Computed values

NiTiTe2 (Pmna) by r2SCAN+rVV10 -> color coordinate L* 71, redness (a*) 2, CIELAB b* 1, CIELAB chroma C* 2
NiCu₅Al₂ (P4/mmm) by DFT-r2SCAN -> color coordinate L* 84, redness (a*) 3, CIELAB b* 20, CIELAB chroma C* 20
Sc₃RhIr₂Sn₃ (P6̄2m) by DFT-r2SCAN -> color coordinate L* 74, redness (a*) -1, CIELAB b* -1, CIELAB chroma C* 2
Co₂RuIr (I4̄m2) by DFT-r2SCAN -> color coordinate L* 85, redness (a*) 0.00, CIELAB b* -4, CIELAB chroma C* 4
Mg₂Zn₂Ga (Immm) by DFT-r2SCAN -> color coordinate L* 88, redness (a*) 3, CIELAB b* -2, CIELAB chroma C* 3
Y₅Ru₂Rh (I4/mcm) by DFT-r2SCAN -> color coordinate L* 78, redness (a*) 2, CIELAB b* -2, CIELAB chroma C* 2
NiPtGa₂ (C2/m) by DFT-r2SCAN -> color coordinate L* 76, redness (a*) 1, CIELAB b* 5, CIELAB chroma C* 5
Sc₂AgZn₆ (P6/mmm) by DFT-r2SCAN -> color coordinate L* 77, redness (a*) 6, CIELAB b* 4, CIELAB chroma C* 7
Rh₆IrZn (C2/m) by DFT-r2SCAN -> color coordinate L* 91, redness (a*) 1, CIELAB b* 3, CIELAB chroma C* 3
Ba₃Zn₃Si₂ (Cmcm) by DFT-r2SCAN -> color coordinate L* 72, redness (a*) 3, CIELAB b* 5, CIELAB chroma C* 6
HfPtSi₂ (Cmcm) by DFT-r2SCAN -> color coordinate L* 79, redness (a*) 2, CIELAB b* 7, CIELAB chroma C* 7
skutterudite CaFe₄P₁₂ by DFT-r2SCAN -> color coordinate L* 72, redness (a*) -2, CIELAB b* -3, CIELAB chroma C* 4
HfCoB4 (Pbam) by DFT-r2SCAN -> color coordinate L* 72, redness (a*) 2, CIELAB b* 6, CIELAB chroma C* 6
La₃Cu₄Sn₄ (Immm) by DFT-r2SCAN -> color coordinate L* 76, redness (a*) 0.00, CIELAB b* -1, CIELAB chroma C* 1
LaCoSiN (P4/nmm) by DFT-r2SCAN -> color coordinate L* 65, redness (a*) 1, CIELAB b* -2, CIELAB chroma C* 2
MnCo₂CuN (P4/mmm) by DFT-r2SCAN -> color coordinate L* 74, redness (a*) 3, CIELAB b* 0.00, CIELAB chroma C* 3
Pt₁₂ZnIn₃ (P4/mmm) by DFT-r2SCAN -> color coordinate L* 86, redness (a*) -4, CIELAB b* 6, CIELAB chroma C* 7
Ba₄PbTeBr₂ (P2/m) by r2SCAN+rVV10 -> color coordinate L* 54, redness (a*) 2, CIELAB b* 4, CIELAB chroma C* 4
TiVFe₂ (Fm3̄m) by DFT-r2SCAN -> color coordinate L* 76, redness (a*) 0.00, CIELAB b* 4, CIELAB chroma C* 4
YCoGe₂ (Cmcm) by DFT-r2SCAN -> color coordinate L* 69, redness (a*) 3, CIELAB b* -3, CIELAB chroma C* 4
NbVWMo₃ (P2₁/m) by DFT-r2SCAN -> color coordinate L* 81, redness (a*) 0.00, CIELAB b* 1, CIELAB chroma C* 1
RhCu8 (I4/mmm) by DFT-r2SCAN -> color coordinate L* 84, redness (a*) 0.00, CIELAB b* 4, CIELAB chroma C* 4
Ca₆RhPd₅ (Cmmm) by DFT-r2SCAN -> color coordinate L* 84, redness (a*) 1, CIELAB b* 12, CIELAB chroma C* 12
FePS (P2/m) by DFT-r2SCAN -> color coordinate L* 74, redness (a*) 1, CIELAB b* -3, CIELAB chroma C* 3
LaAu7Ga5 (Imm2) by DFT-r2SCAN -> color coordinate L* 88, redness (a*) 0.00, CIELAB b* 6, CIELAB chroma C* 6
Zr₂CuIn (P4/mmm) by DFT-r2SCAN -> color coordinate L* 74, redness (a*) 1, CIELAB b* 4, CIELAB chroma C* 4
Ni₂F₅ (C2/m) by r2SCAN+U -> color coordinate L* 46, redness (a*) 12, CIELAB b* 27, CIELAB chroma C* 29
CaCu₂ZnGa (Imm2) by DFT-r2SCAN -> color coordinate L* 89, redness (a*) -4, CIELAB b* 8, CIELAB chroma C* 9
Mg₂HfPt₃ (P3̄m1) by DFT-r2SCAN -> color coordinate L* 83, redness (a*) 3, CIELAB b* 22, CIELAB chroma C* 22
Sc₂ZrIr (Pnma) by DFT-r2SCAN -> color coordinate L* 76, redness (a*) 1, CIELAB b* 7, CIELAB chroma C* 7
Hf₃RhZn₂ (P4/mmm) by DFT-r2SCAN -> color coordinate L* 81, redness (a*) 0.00, CIELAB b* 7, CIELAB chroma C* 7
Ca₂PdP₂ (C2/m) by DFT-r2SCAN -> color coordinate L* 66, redness (a*) 1, CIELAB b* -3, CIELAB chroma C* 3